Computed values

According to r²SCAN ΔSCF on r²SCAN+rVV10 geometries, an O atom (in C2H5O; bonded to C, and to Si of the surface) of reacted Si(OEt)4 (split into C6H15O3Si (on O) and C2H5O (on Si)) on dehydrated amorphous SiO$_{2}$ surface exposing strained silicon atoms and bearing 1.4 free OH groups per square nanometer (surface coverage 0.69 nm⁻²) (remark: its lab check passed, but had no case like this; one small patch, and a learned potential made the glass; the surface is metastable, as it has a lower form; other products may be lower) has an E$_{B}$(O 1s) (adsorbate-free surface E$_{vac}$ = 0, calibrated to one experimental line) of 537.82 eV, an O 1s binding energy shift relative to the substrate peak of -0.35 eV, an O 1s initial-state shift vs. the substrate line of -0.19 eV and a final-state relaxation term in BE(O 1s) − BE(substrate O 1s) of -0.16 eV.
At the ωB97X-D3(BJ) level, gaseous GeF4(NCMe) (name: (acetonitrile)tetrafluorogermanium) shows a shortest centre–ligand Ge–F bond distance of 1.712 angstrom, a max. central atom-ligand distance d(Ge-F) of 1.721 angstrom, a Ge–N interatomic distance of 2.285 angstrom, a smallest fluorine–germanium–fluorine angle of 100 °, a maximum bond angle θ(F-Ge-F) of 117 ° and a smallest F–Ge–N bond angle of 80 °.
At the HSE06 on r²SCAN geometries level, an O atom (bonded to 3 In and 1 Zn; to 4 In and 1 Zn without the defect; 3.03 Å from the defect) at an O vacancy holding one H (charge -1; as H on metal; the missing O was bonded to 1 In and 3 Zn; nearest metals In at 1.6 Å, In at 1.8 Å, Zn at 2.0 Å, Zn at 3.6 Å and In at 3.9 Å) in a-InGaZnO$_{4}$ cooled at a rate of 270 × 10¹² K/s (remark: such values missed their lab check; a learned potential made the glass; metals trap two of the electrons, and in HSE06 such forms are almost never as stable as charge +1; includes a lasting rearrangement of the glass) shows a ¹⁷O NMR quadrupolar coupling parameter C_Q of 4.18 MHz.
According to r²SCAN with semicore states, a Zn atom (bonded to 4 O at 1.91 to 2.02 Å) (the higher in coupling of 2 such) in a-InGaZnO (In:Ga:Zn = 1:3:6) (defect-free, melt-quenched sample 1) (remark: such values missed their lab check; a learned potential made the glass; the sign means little, as η is near 1) has a C_Q(⁶⁷Zn) of 16.3 MHz.
According to scalar-relativistic MP2, a two-atom system of uncharged Cr and Mo in free space (lowest-lying state found, measured from the free-atom dissociation limit) (remark: not checked against measurements; less sure, as one determinant describes the pair poorly; far from CCSD(T), as second order isn't enough) has a V(r = 1.2 Å) of 24.31 eV, a V(r = 1.3 Å) of 8.252 eV, a V(r = 1.4 Å) of -2.063 eV and a V(r = 1.5 Å) of -8.700 eV.
At the LAK on r²SCAN geometries level, an O atom (of a hydroxyl; neighbours Ga at 1.87 Å (which has 4 O), Zn at 1.98 Å (4 O); H at 0.987 Å; 0.99 Å from the defect) at interstitial H (charge +1; as a hydroxyl; nearest metals Zn at 2.4 Å, Ga at 2.4 Å, In at 2.4 Å, Ga at 2.8 Å and In at 2.8 Å) in a-InGaZnO (In:Ga:Zn = 1:2:1) (remark: such values missed their lab check; a learned potential made the glass) shows a ¹⁷O NMR quadrupolar coupling parameter C_Q of -5.12 MHz and a η (EFG) of 0.66.
At the r²SCAN level, Ta$_{2}$N in P-3m1, no. 164 (remark: not checked against measurements) shows a ρ₀λ product along a (constant mean free path approximation) of 11.5 ×10⁻¹⁶ Ω m², a resistivity–mean free path product for transport along c, constant-λ approximation of 7.38 ×10⁻¹⁶ Ω m² and a ρλ averaged over directions at constant λ of 9.68 ×10⁻¹⁶ Ω m².
According to DD-r²SCAN, As on N's site in beta-Si3N4 in P63/m (in its lowest form at each charge) (remark: not checked against measurements) has an algebraically smallest eigenvalue of P$_{ij}$, the elastic dipole tensor, in the 0 charge state (positive if the crystal expands) of 6.4 eV, a middle principal value of the elastic dipole tensor P$_{ij}$ at q = 0 (positive = expands the crystal) of 23.8 eV and a highest principal component of the elastic dipole tensor, P$_{max}$ (charge state 0, positive for expansion of the host) of 33.2 eV.
At the LAK on r²SCAN geometries level, a Ga atom (bonded to 5 O; 3.95 Å from the defect) at interstitial H (charge +1; as a hydroxyl; nearest metals In at 2.7 Å, In at 2.7 Å, In at 2.7 Å, Ga at 3.0 Å and In at 3.3 Å) in amorphous In-Ga-O with In:Ga = 1:1 (remark: such values missed their lab check; a learned potential made the glass) shows a NQCC C_Q for Ga-71 of 9.8 MHz.
At the r²SCAN ΔSCF on r²SCAN+rVV10 geometries level, an Al atom (bonded to O and 2 C, and to Si of the surface) of intact adsorbed AlMe2(OiPr) on p(2×2) asymmetric-dimer reconstruction of clean Si(100) (surface coverage 0.85 nm⁻²) (remark: not checked against measurements; at best metastable, as a reacted form is lower) shows a relative Al 2p3/2 binding energy (zero at Al bonded to O and 2 C in gas-phase Me2AlOiPr) of -1.62 eV, an initial-state part of the Al 2p3/2 shift (relative to Al bonded to O and 2 C in gaseous AlMe2(OiPr)) of 0.57 eV and a final-state (screening) part of the Al 2p3/2 shift (relative to Al bonded to O and 2 C in gaseous AlMe2(OiPr)) of -2.19 eV.
According to r²SCAN molecular dynamics, one impact of a neutral 50 eV Ar atom on monoclinic HfO$_{2}$(-111) after fluorination to a coverage of 18.3 F/nm² (incident along the normal, aimed at a point 0.1 Å from the middle of the widest gap between the top atoms, on a line that passes 1.73 Å from F 1.0 Å above the top and 1.85 Å from F 0.3 Å above the top, slab at 0 K, depths below the host's highest atom, negative above it) (remark: one trajectory, not a mean) has a kinetic energy (KE) of the bombarding particle after 0.8 fs of 50.03 eV, a kinetic energy (KE) of the bombarding particle after 5 fs of 50.01 eV, a kinetic energy (KE) of the bombarding particle after 9.2 fs of 49.61 eV, a kinetic energy (KE) of the bombarding particle after 13.4 fs of 47.52 eV, a kinetic energy (KE) of the bombarding particle after 17.8 fs of 38.26 eV and a kinetic energy (KE) of the bombarding particle after 23.1 fs of 6.66 eV.
At the CCSD(T)//ωB97X-D3(BJ) level, the gas-phase reaction e + MoF$_{2}$Cl$_{3}$ → MoF$_{2}$Cl$_{2}$ + Cl⁺ + 2e (remark: not checked against measurements; some of this molecule's thresholds have a large triples correction) shows a thermochemical threshold at 0 K of 15.18 eV.
According to ωB97X-D3(BJ), gaseous Ga(tBu)⁺ (doublet, cation of: (tert-butyl)gallium) has a zero-point energy of 3.244 eV.
According to B2GP-PLYP-D3(BJ)//ωB97X-D3(BJ), the gas-phase ion-pair formation e⁻ + SiH2Et2 → SiH2Et⁻ + C2H5⁺ + e⁻ (remark: not checked against measurements) has a thermochemical threshold at 0 K of 10.57 eV.
At the RPBE on rescaled r²SCAN geometries level, the pair of substitutional Ti on the Al site and off-centre substitutional C on the Ni site in NiAl in Pm-3m, no. 221 (structure type: CsCl, supercell size: 108 sites) (remark: not checked against measurements; the lone C has another site of nearly the same energy; may include binding to the vacancy beside C) shows a maximum binding energy among the configurations examined (attraction positive) of 0.832 eV.
According to optB88-vdW//r²SCAN+rVV10, the reaction Ru(chd)(CO)3 → C9H7O3Ru* + H* (by C-H scission; Ru(chd)(CO)3 = tricarbonyl(1,3-cyclohexadiene)ruthenium) at a full inhibitor layer of acetic acid (bound by AcOH → C2H3O2* + ½ H2; 7.6 per nm²), less one molecule per cell, on pristine Ru(0001) (1.57 nm² surface unit cell) (remark: not checked against measurements; a product has no bond to the surface, and might desorb) has a reaction energy with the products still adsorbed, referenced to the separated reactants of 0.36 eV.